Calculated properties

ordered Na0.5Li0.5VO3 (C2)
functional: HSE06
calculated minimum vertical gap between the valence and conduction bands: 4.80 eV

CuB3As2S2 (P-4m2)
functional: HSE06
calculated minimum vertical gap between the valence and conduction bands: 1.27 eV

WCu2S4 (I-42m)
functional: HSE06
calculated minimum vertical gap between the valence and conduction bands: 2.86 eV
density: 4.20 g/cm3
energy relative to competing phases: 11 meV/atom

SnAc2Se3 (P-4m2)
functional: HSE06
calculated minimum vertical gap between the valence and conduction bands: 0.57 eV
density: 7.61 g/cm3
energy relative to competing phases: 143 meV/atom

Au2CsAs (P4/nmm)
functional: HSE06
calculated minimum vertical gap between the valence and conduction bands: 1.27 eV

NiCs2P2 (Cmcm)
functional: HSE06
calculated minimum vertical gap between the valence and conduction bands: 1.94 eV

MnKO2 (Pmmn)
functional: r2SCAN+U+rVV10
calculated minimum vertical gap between the valence and conduction bands: 2.51 eV

RbKFe2S4 (P-4m2)
functional: r2SCAN
calculated minimum vertical gap between the valence and conduction bands: 1.32 eV